| Formula | expt. | Method | Remark | Result |
|---|---|---|---|---|
| cubic ZrMo2(100)/monoclinic La2Si2O7(011) Schottky contact | - | r²SCAN+rVV10 with HSE06 band edges | this method failed a lab check: a barrier's change between two metals on one substrate | electron Schottky barrier 2.80 eV; hole Schottky barrier 4.15 eV |
| Ir(111) bonded to corundum-type Al2O3(0001) | - | r²SCAN+rVV10 with HSE06 band edges | - | electron Schottky barrier 6.07 eV |
| AlGaAs2(001)/NbPt2 interface | - | r²SCAN with HSE06 band edges | this method failed its lab check | electron Schottky barrier 0.79 eV; hole Schottky barrier 0.95 eV |
| VSi2 on InAs(110) | - | r²SCAN with HSE06 band edges | this method failed a lab check: a barrier's change between two contacts on one III–V crystal; this method failed a lab check: a barrier's change between two nitrides or other such compounds on Si or Ge | electron Schottky barrier -0.65 eV; hole Schottky barrier 0.90 eV |
| InGaP2(110)/PdSi interface | - | r²SCAN with HSE06 band edges | this method failed a lab check: a barrier's change between two contacts on one III–V crystal; this method failed a lab check: a barrier's change between two nitrides or other such compounds on Si or Ge | electron Schottky barrier 0.93 eV; hole Schottky barrier 0.80 eV |
| a-Be0.8Ta0.2O1.11N0.12/Ge interface | - | r²SCAN with hybrid band edges | a learned potential made the glass; this method failed its lab check | Ec(Be0.8Ta0.2O1.11N0.12) - Ec(Ge) 2.541 eV; Ev(Ge) - Ev(Be0.8Ta0.2O1.11N0.12) 2.804 eV |
| Si(110)/YRh5 interface | - | r²SCAN with HSE06 band edges | this method failed its lab check | electron Schottky barrier 0.46 eV; hole Schottky barrier 0.66 eV |
| Au2Pb on AlGaN2(10-10) | - | r²SCAN with HSE06 band edges | this method failed its lab check | electron Schottky barrier 1.99 eV; hole Schottky barrier 2.19 eV |
| CsCl-type NdZn(100)/cubic MgAl2O4(100) Schottky contact | - | r²SCAN+rVV10 with HSE06 band edges | this method failed a lab check: a barrier's change between two metals on one substrate; 4f levels left out | electron Schottky barrier 2.43 eV; hole Schottky barrier 4.84 eV |
| HfRh3 on AlGaAs2(110) | - | r²SCAN with HSE06 band edges | this method failed its lab check | electron Schottky barrier 0.83 eV; hole Schottky barrier 0.91 eV |
| Si(001)/Pt interface | Pt on Si: Schottky barrier for holes 0.25 eV (300 K, p-type); Pt on Si (amorphous): Schottky barrier for electrons 0.94 eV (film, glow-discharge deposited, undoped n-type, approximate) | r²SCAN with HSE06 band edges | - | electron Schottky barrier 0.66 eV; hole Schottky barrier 0.46 eV |
| α-Pt2Si(112)/tetragonal CuGaSe2(110) Schottky contact | - | r²SCAN+rVV10 with HSE06 band edges | this method failed a lab check: a barrier's change between two metals on one substrate | electron Schottky barrier 0.47 eV; hole Schottky barrier 0.89 eV |
| BP(110)/PtAl2 interface | - | r²SCAN with HSE06 band edges | this method failed its lab check | electron Schottky barrier 1.54 eV; hole Schottky barrier 0.41 eV |
| a-Hf0.8Al0.2O1.9/monolayer MoTe2 interface | - | r²SCAN with hybrid band edges | a learned potential made the glass; this method failed its lab check | Ec(Hf0.8Al0.2O1.9) - Ec(MoTe2) 1.802 eV; Ev(MoTe2) - Ev(Hf0.8Al0.2O1.9) 3.215 eV |
| 6H-SiC(0001)/ScRh3 interface | - | r²SCAN with HSE06 band edges | this method failed its lab check | electron Schottky barrier 0.97 eV; hole Schottky barrier 1.94 eV |
| cubic V3Si(100)/PbFCl-type LaSF(001) Schottky contact | - | r²SCAN+rVV10 with HSE06 band edges | this method failed a lab check: a barrier's change between two metals on one substrate | electron Schottky barrier -0.09 eV; hole Schottky barrier 2.45 eV |